Calculated properties

We ran r2SCAN+rVV10 on a surface W atom (bonded to 10 W, and to Cl of the adsorbate; level with the adsorbate-free surface's top heavy atom; one of 5 alike) beside reacted Si2Cl6 (split into ClSi (on W), Cl2Si (on W) and 3 × Cl (on W)) on bare W(110) (coverage 0.88 per nm²) (remark: other products may be lower) and found that its length of the shortest tungsten–tungsten bond is 2.69 angstrom, its longest W–W bond is 3.17 angstrom and its interatomic distance of the W-Cl bond (substrate to adsorbate) is 2.56 angstrom.